Simulation summary

WC-type WN, biaxially strained by +3% in the (0001) plane by PET-MAD-S 1.6 (machine-learned potential) → elastic strain energy 27.29 meV/atom, average in-plane stress (tensile positive) 13.79 GPa
As2Se3 [C2/m], biaxially strained by +2% in the (100) plane by PET-OMat-S+D3(BJ) (machine-learned potential) → elastic strain energy 5.197 meV/atom, average in-plane stress (tensile positive) 1.732 GPa
Y2Si2O7 [P2_1/m], uniaxial strain ∥ [100]: -2% by PET-OMat-S (machine-learned potential) → elastic strain energy 1.801 meV/atom, applied uniaxial stress (σ > 0 for tension) -2.161 GPa
ordered W0.5Mo0.5Ge0.5Si1.5 [Amm2], uniaxial strain ∥ [010]: -1.5% by GGA-PBE → elastic strain energy 4.186 meV/atom, applied uniaxial stress (σ > 0 for tension) -6.458 GPa
Ni3CoSi8 [Cmmm], uniaxial strain ∥ [010]: +4.5% by PET-MAD-S 1.6 (machine-learned potential) → elastic strain energy 12.76 meV/atom, applied uniaxial stress (σ > 0 for tension) 6.681 GPa
Cu2CdTiTe4 [I-42m], -1% uniaxial strain along [110] by GGA-PBEsol → elastic strain energy 0.372 meV/atom, applied uniaxial stress (σ > 0 for tension) -0.408 GPa
Hg3SO6 [P3_121], biaxially strained by +2.4% in the (0001) plane by r2SCAN+D3(BJ) → elastic strain energy 8.416 meV/atom, average in-plane stress (tensile positive) 3.851 GPa
rock-salt TiN, biaxially strained by +1.5% in the (110) plane by MEAM (force field) → elastic strain energy 8.437 meV/atom, average in-plane stress (tensile positive) 9.195 GPa
AlGa2N3 [P6_3mc], sheared by +3.38% between the [0001] and [11-20] axes by PET-MAD-S 1.6 (machine-learned potential) → elastic strain energy 3.982 meV/atom, shear stress component 3.393 GPa
CoTiSi [Pnma], uniaxial strain ∥ [010]: -3% by LDA → elastic strain energy 6.851 meV/atom, applied uniaxial stress (σ > 0 for tension) -5.827 GPa
ordered Zr0.25Ti0.75O2 [P-4m2], biaxially strained by -3.6% in the (110) plane by PET-OMAD-S (machine-learned potential) → elastic strain energy 19.83 meV/atom, average in-plane stress (tensile positive) -7.488 GPa
YSc6AlN8 [C2/m], -0.8% uniaxial strain along [001] by PET-OMAD-S (machine-learned potential) → elastic strain energy 0.809 meV/atom, applied uniaxial stress (σ > 0 for tension) -2.920 GPa
ordered Mg0.4Cd0.2Hg0.4Te [I-4m2], biaxially strained by +3% in the (110) plane by PET-MAD-S 1.6 (machine-learned potential) → elastic strain energy 6.230 meV/atom, average in-plane stress (tensile positive) 0.980 GPa
rhombohedral TiBaO3 [R3m], biaxially strained by +0.8% in the (0001) plane by GGA-PBE → elastic strain energy 1.309 meV/atom, average in-plane stress (tensile positive) 2.095 GPa
full-Heusler SnFe2Ti, biaxially strained by +1% in the (001) plane by LAK → elastic strain energy 3.633 meV/atom, average in-plane stress (tensile positive) 4.185 GPa
C, sheet, +2.4% in-plane biaxial strain by rSCAN → elastic strain energy 36.01 meV/atom, average in-plane stress (tensile positive) 9.388 N/m